First-principles data

monoclinic Zn₃Ta₂O₈ [C2/c, monoclinic] by a fit to the RPA's screening (on r2SCAN's bands) -> inverse range of the screening 1.39 Å⁻¹
trigonal BaBi₂O₆ [P3̄1m, trigonal] by a fit to the RPA's screening (on r2SCAN's bands) -> inverse range of the screening 1.29 Å⁻¹
rhombohedral ordered Ga₀.₅Al₀.₅As₀.₅P₀.₅ [R3m, rhombohedral] by a fit to the RPA's screening (on r2SCAN's bands) -> inverse range of the screening 1.21 Å⁻¹
Ca2PN3 [Cmce] by a fit to the RPA's screening (on r2SCAN's bands) -> inverse range of the screening 1.42 Å⁻¹
trigonal Mg₂CdO₃ [P3̄m1, trigonal] by a fit to the RPA's screening (on r2SCAN's bands) -> inverse range of the screening 1.44 Å⁻¹
rhombohedral TlBS₂ [R3̄m, rhombohedral] by a fit to the RPA's screening (on r2SCAN's bands) -> inverse range of the screening 1.25 Å⁻¹
monoclinic Bi₃SbS₆ [P2₁/m, monoclinic] by a fit to the RPA's screening (on r2SCAN's bands) -> inverse range of the screening 1.21 Å⁻¹
Cs2Cd3Te4 [Ibam] by a fit to the RPA's screening (on r2SCAN's bands) -> inverse range of the screening 1.13 Å⁻¹
monoclinic Ba₂Ag₂HfSe₅ [C2/m, monoclinic] by a fit to the RPA's screening (on r2SCAN's bands) -> inverse range of the screening 1.25 Å⁻¹
alumotantite (AlTaO₄) by a fit to the RPA's screening (on r2SCAN's bands) -> inverse range of the screening 1.45 Å⁻¹
monoclinic In₇SbSi₈O₂₈ [C2, monoclinic] by a fit to the RPA's screening (on r2SCAN's bands) -> inverse range of the screening 1.39 Å⁻¹
MgHgZn2S4 [I-42m] by a fit to the RPA's screening (on r2SCAN's bands) -> inverse range of the screening 1.24 Å⁻¹